Computed values

monoclinic HfO2 (P21/c), C on O's site, on the O site with 3 Hf neighbours at a mean 2.08 Å, net spin 0 μB at charge +2 and 1 μB at charge +1, in a metastable form at charge +2 | DD-r2SCAN (remark: one charge is never the lowest (negative U); the spin is unsure; a lower electronic state was found; such values missed their lab check) | PL band width W(0 K) for electron capture by the +2 state: 0.56 eV